Simulation summary

r2SCAN+rVV10 run on Pca2_1 Hf0.5Zr0.5O2 (001) slab in vacuum (6 cation layers), [001] polar axis, layer-by-layer Hf/Zr ordering, H2O adsorption on both faces (2 per face per 26 Å²), faces assigned by as-cut polarity (remark: not checked against measurements; the film left that phase as it relaxed, and what it became depends on the search) finished: excess stress per face along the cell's 5.04 Å edge (positive if tensile) = -6.34 N/m, excess stress per face perpendicular to the cell's 5.04 Å edge (positive if tensile) = -7.22 N/m, magnitude of the shear excess stress per face along the cell's 5.04 Å edge = 0.10 N/m